First-principles data

At the DFT (LDA) level, BaLa2HfO6 [R3] shows a calculated bandgap energy of 3.8 eV.

According to vdW-DF3-opt2, TaVNi2Al2 [P-4m2] has a calculated bandgap energy of 0.0 eV.

At the r2SCAN+SOC level, Co2Sn3Pb [Fmm2] (at 4 GPa) shows a DOS within ~0.2 eV of EF of 0.469 states/eV per atom.

According to DFT (LDA), W3NbMo2Ru3Ni3 [P-1] (remark: doubtful: it includes the strain energy of another functional's geometry) has an energy of mixing ΔE_mix (reference states: WMoRuNi and WNbRuNi, both in space group Pmmm) of -3.594 meV atom⁻¹.